DFT results

- interstitial Pt in amorphous Ti47N33O20, relaxed from the largest voids, mean over sites: PBEsol on r2SCAN geometries (remark: not checked against measurements; a learned potential made the glass; the glass settled further at some sites) solution energy (against bulk Pt) 0.56 eV
- hexagonal zirconium boride (space group P6/mmm), Y incorporated on the Zr sublattice: PBEsol on r2SCAN geometries (remark: not checked against measurements; may not be converged with the cell's size) solution energy (against bulk Y and bulk Zr) 1.22 eV
- Ta2N (space group P-31m), interstitial Pt: optB86b-vdW on r2SCAN geometries (remark: not checked against measurements) solution energy (against bulk Pt) 5.48 eV
- cubic ruthenium monosilicide (space group Pm-3m), interstitial Na atom: PBEsol on r2SCAN geometries (remark: not checked against measurements; it pushes an atom of Si off its site) solution energy (against bulk Na) 7.83 eV
- an extra Li atom in amorphous TiB2, relaxed from the largest voids, mean over sites: r²SCAN (remark: not checked against measurements; a learned potential made the glass; the glass settled further at some sites) solution energy (against bulk Li) -0.29 eV
- orthorhombic iridium monosilicide (space group Pnma), Sb incorporated on the Ir sublattice: PBEsol on r2SCAN geometries (remark: not checked against measurements) solution energy (against bulk Sb and bulk Ir) 3.17 eV
- TaC (space group Fm-3m), Mg on Ta's site, rich limits set by the pure elements or spontaneous vacancies, ignoring other compounds: RPBE on r2SCAN geometries (remark: not checked against measurements) solution energy (Ta-rich, Mg from bulk Mg) 0.44 eV, solution energy (C-rich, Mg from bulk Mg) 0.02 eV
- cubic platinum dialuminide (space group Fm-3m), boron trapped by the platinum vacancy, B next to 8 Al, including the vacancy's formation, B taken from α-rhombohedral B, removed Pt referred to the pure element: PBEsol on rescaled r2SCAN geometries (remark: not checked against measurements) solution energy (without zero-point energy) 2.58 eV
- IrO2 (space group P42/mnm), Y on Ir's site, rich limits set by the pure elements or spontaneous vacancies, ignoring other compounds: PBEsol on r2SCAN geometries (remark: not checked against measurements) solution energy (Ir-rich, Y from bulk Y) -5.54 eV, solution energy (O-rich, Y from bulk Y) -8.19 eV
- amorphous MgSiO3, one triplet O2 molecule, at one cell's lowest site, centred 2.44 Å from the nearest atom of the undisturbed glass, closest contact O to Mg 2.62 Å: PBE0-D3(BJ) on r2SCAN+rVV10 geometries (remark: not checked against measurements; a learned potential made the glass; bonds of the glass change; the search can miss sites where the gas takes an electron or reacts) solution energy (from the free gas, negative if bound) 0.08 eV
- cubic trimolybdenum silicide (space group Pm-3n), Cu incorporated on the Mo sublattice: RPBE on r2SCAN geometries (remark: not checked against measurements) solution energy (against bulk Cu and bulk Mo) 1.83 eV
- orthorhombic zirconium disilicide (space group Cmcm), Y incorporated on the Si sublattice, the lowest of the inequivalent sites: RPBE on r2SCAN geometries (remark: not checked against measurements) solution energy (against bulk Y and bulk Si) 1.97 eV
- tetragonal TiAlN2 (space group I41/amd), Fe incorporated on the N sublattice, an ordered alloy: optB86b-vdW on r2SCAN geometries (remark: not checked against measurements) solution energy (against bulk Fe and N2) 7.79 eV
- an extra Ir atom in amorphous Al2SiO5, charge 0, mean over cells' lowest sites: DD-PBE0 on r2SCAN geometries (remark: not checked against measurements; a learned potential made the glass) solution energy (against a free Ir atom) -2.24 eV
- tetragonal Ru2Al3 (space group I4/mmm), Os incorporated on the Ru sublattice, rich limits set by the pure elements or spontaneous vacancies, ignoring other compounds: RPBE on r2SCAN geometries (remark: not checked against measurements) solution energy (Ru-rich, Os from bulk Os) 0.53 eV, solution energy (Al-rich, Os from bulk Os) -1.16 eV
- orthorhombic dinickel silicide (space group Pnma), Y incorporated on the Si sublattice, rich limits set by the pure elements or spontaneous vacancies, ignoring other compounds: r²SCAN (remark: not checked against measurements) solution energy (Ni-rich, Y from bulk Y) 0.59 eV, solution energy (Si-rich, Y from bulk Y) 2.17 eV